| Crystal | Symmetry | Functional | Ni–neighbour distance averaged over the 12 closest atoms [Å] |
|---|---|---|---|
| Mg4NiRhCo2Sb4 | I222 | r²SCAN | 2.800 |